{"formula": "Zn2SnO4 (P4122) with F at 1.5×10²¹ cm⁻³ on 3.12% of O sites", "case": "periodic dopant array (neutral), site among 3 Zn and 1 Sn, lattice not relaxed for doping (undoped r2SCAN), site symmetry 1, without SOC", "xc": "HSE06 on r2SCAN geometries", "remark": "not checked against measurements; another form is close in energy, and other methods may prefer it", "number of conduction electrons per impurity atom": 1}
{"formula": "MgZnO2 (Pmc21) with Ce on 6.25% of the Zn sites (1.3×10²¹ cm⁻³)", "case": "ordered alloy, periodic array of neutral dopants, at the undoped r2SCAN lattice, no spin-orbit coupling", "xc": "DFT (r2SCAN)", "remark": "not checked against measurements; one dopant per cell can't show mixed charge states; dopant states pin the Fermi level, so the carrier count is an estimate", "number of conduction electrons per impurity atom": 0.85}
{"formula": "Br-doped cubic ZnS (F-43m) with 3.12% of the S sites substituted (8.0×10²⁰ cm⁻³)", "case": "periodically doped with neutral impurities, r2SCAN cell parameters from before doping, excluding SOC", "xc": "TASK on r2SCAN geometries", "remark": "not checked against measurements", "number of conduction electrons per impurity atom": 1}
{"formula": "H_O-doped MgZnO2 (Pmc21) at 3.12% site fraction, 1.3×10²¹ H/cm³", "case": "ordered alloy, periodic array of neutral dopants, site beside 2 Mg and 2 Zn, at the undoped r2SCAN lattice, site symmetry m, no spin-orbit coupling", "xc": "TASK on r2SCAN geometries", "remark": "not checked against measurements; another form is close in energy, and other methods may prefer it", "number of conduction electrons per impurity atom": 1}
{"formula": "BP (F-43m) with Te on 3.12% of the P sites (1.3×10²¹ cm⁻³)", "case": "periodic array of neutral dopants, at the undoped r2SCAN lattice, no spin-orbit coupling", "xc": "DFT (r2SCAN)", "remark": "not checked against measurements", "number of conduction electrons per impurity atom": 1}
{"formula": "F-43m phase of BP with Sn-for-B substitution at 6.25% of the B positions (doping level 2.7×10²¹ cm⁻³)", "case": "periodically doped with neutral impurities, r2SCAN cell parameters from before doping, excluding SOC", "xc": "TASK on r2SCAN geometries", "remark": "not checked against measurements", "number of conduction electrons per impurity atom": 1}
{"formula": "Br-substituted ZnO (P63mc, O-site dopant fraction 1.39%, dopant density 5.9×10²⁰ cm⁻³)", "case": "periodically doped with neutral impurities, r2SCAN cell parameters from before doping, excluding SOC", "xc": "DFT (r2SCAN)", "remark": "not checked against measurements", "number of conduction electrons per impurity atom": 1}
{"formula": "F-43m phase of ZnTe with Cl-for-Te substitution at 6.25% of the Te positions (doping level 1.1×10²¹ cm⁻³)", "case": "periodic dopant array, charge state q = 0, cell fixed to the undoped r2SCAN+rVV10 lattice, no SOC", "xc": "HSE06 on r2SCAN geometries", "remark": "not checked against measurements", "number of conduction electrons per impurity atom": 1, "calculated bandgap of the undoped material [eV]": 2.283}
{"formula": "CdTe (F-43m) with I on 3.12% of the Te sites (4.5×10²⁰ cm⁻³)", "case": "periodic array of neutral dopants, at the undoped r2SCAN+rVV10 lattice, no spin-orbit coupling", "xc": "TASK on r2SCAN geometries", "remark": "not checked against measurements", "number of conduction electrons per impurity atom": 1}
{"formula": "F-43m phase of BAs with Se-for-As substitution at 6.25% of the As positions (doping level 2.3×10²¹ cm⁻³)", "case": "periodically doped with neutral impurities, r2SCAN cell parameters from before doping, excluding SOC", "xc": "TASK on r2SCAN geometries", "remark": "not checked against measurements", "number of conduction electrons per impurity atom": 1}
{"formula": "rutile GeO2 (P42/mnm) with Sb/(Sb+Ge) = 2.08% (7.5×10²⁰ cm⁻³)", "case": "periodically doped with neutral impurities, r2SCAN cell parameters from before doping, excluding SOC", "xc": "TASK on r2SCAN geometries", "remark": "not checked against measurements", "number of conduction electrons per impurity atom": 1}
{"formula": "Hf_Mg-doped MgZnO2 (Pmc21) at 6.25% site fraction, 1.3×10²¹ Hf/cm³", "case": "long-range-ordered alloy, regularly spaced neutral dopants, constrained to the pristine r2SCAN cell, no SO coupling", "xc": "HSE06 on r2SCAN geometries", "remark": "not checked against measurements", "number of conduction electrons per impurity atom": 2, "calculated bandgap of the undoped material [eV]": 3.844}
{"formula": "cubic SrTiO3 (Pm-3m) with Y on 6.25% of the Sr sites (1.0×10²¹ cm⁻³)", "case": "periodic array of neutral dopants, at the undoped r2SCAN lattice, no spin-orbit coupling", "xc": "DFT (r2SCAN)", "remark": "not checked against measurements; forms that distort the whole host were lower", "number of conduction electrons per impurity atom": 1}
{"formula": "AlAs (F-43m) with S on 3.12% of the As sites (6.8×10²⁰ cm⁻³)", "case": "periodic array of neutral dopants, at the undoped r2SCAN lattice, no spin-orbit coupling", "xc": "TASK on r2SCAN geometries", "remark": "not checked against measurements", "number of conduction electrons per impurity atom": 1}
{"formula": "BP (F-43m) with Te on 1.56% of the P sites (6.7×10²⁰ cm⁻³)", "case": "periodic array of neutral dopants, at the undoped r2SCAN lattice, no spin-orbit coupling", "xc": "HSE06 on r2SCAN geometries", "remark": "not checked against measurements", "number of conduction electrons per impurity atom": 1, "calculated bandgap of the undoped material [eV]": 1.963}
{"formula": "Br-doped CdTe (F-43m, 2.3×10²⁰ cm⁻³, 1.56% of Te sites substituted)", "case": "periodic dopant array, charge state q = 0, cell fixed to the undoped r2SCAN+rVV10 lattice, no SOC", "xc": "TASK on r2SCAN geometries", "remark": "not checked against measurements", "number of conduction electrons per impurity atom": 1}
{"formula": "Br-doped cubic ZnS (F-43m) with 1.56% of the S sites substituted (4.0×10²⁰ cm⁻³)", "case": "periodically doped with neutral impurities, r2SCAN cell parameters from before doping, excluding SOC", "xc": "DFT (r2SCAN)", "remark": "not checked against measurements", "number of conduction electrons per impurity atom": 1}
{"formula": "CdSe:In (wurtzite, P6₃mc) with In replacing 2.78% of the Cd atoms (4.9×10²⁰ cm⁻³)", "case": "periodic dopant array, charge state q = 0, cell fixed to the undoped r2SCAN+rVV10 lattice, no SOC", "xc": "LAK on r2SCAN geometries", "remark": "not checked against measurements", "number of conduction electrons per impurity atom": 1}
{"formula": "Si3Ge (P-4m2) with P on 1.04% of the Si sites (3.8×10²⁰ cm⁻³)", "case": "ordered alloy, periodic array of neutral dopants, site beside 4 Si, at the undoped r2SCAN lattice, site symmetry -42m, no spin-orbit coupling", "xc": "DFT (r2SCAN)", "remark": "not checked against measurements; another form is close in energy, and other methods may prefer it", "number of conduction electrons per impurity atom": 1}
{"formula": "Zn2SnO4 (P4122) doped with Ge on 3.12% of the Zn sites (7.7×10²⁰ cm⁻³)", "case": "uncharged dopants in a regular array, each next to 6 oxygen atoms, r2SCAN lattice as before doping, point symmetry 2 at the dopant, SOC ignored", "xc": "TASK on r2SCAN geometries", "remark": "not checked against measurements; another form is close in energy, and other methods may prefer it", "number of conduction electrons per impurity atom": 2}
{"formula": "cubic SrTiO3 (Pm-3m) with F on 4.17% of the O sites (2.1×10²¹ cm⁻³)", "case": "periodic array of neutral dopants, at the undoped r2SCAN lattice, no spin-orbit coupling", "xc": "DFT (r2SCAN)", "remark": "not checked against measurements; forms that distort the whole host were lower", "number of conduction electrons per impurity atom": 1}
{"formula": "chlorine-doped Ga2O3 in the α (R-3c) phase (Cl on 4.17% of O sites, 2.6×10²¹ Cl atoms per cm³)", "case": "periodically doped with neutral impurities, r2SCAN cell parameters from before doping, excluding SOC", "xc": "LAK on r2SCAN geometries", "remark": "not checked against measurements", "number of conduction electrons per impurity atom": 1}
{"formula": "Ta-doped β-Ga2O3 (C2/m, 8.33% of Ga sites substituted, 3.2×10²¹ cm⁻³)", "case": "dopants: neutral and periodic, site neighbors: 6 O, lattice: undoped r2SCAN, site symmetry: m, SOC: off", "xc": "DFT (r2SCAN)", "remark": "not checked against measurements; one dopant per cell can't show mixed charge states; dopant states pin the Fermi level, so the carrier count is an estimate", "number of conduction electrons per impurity atom": 0.67}
{"formula": "P-4m2 GaAlAs2 with 3.4×10²⁰ Si atoms/cm³ occupying 3.12% of the Al positions", "case": "long-range-ordered alloy, regularly spaced neutral dopants, constrained to the pristine r2SCAN cell, no SO coupling", "xc": "TASK on r2SCAN geometries", "remark": "not checked against measurements", "number of conduction electrons per impurity atom": 1}
{"formula": "Te-substituted InN (P63mc, N-site dopant fraction 1.39%, dopant density 4.5×10²⁰ cm⁻³)", "case": "periodically doped with neutral impurities, r2SCAN cell parameters from before doping, excluding SOC", "xc": "TASK on r2SCAN geometries", "remark": "not checked against measurements", "number of conduction electrons per impurity atom": 1}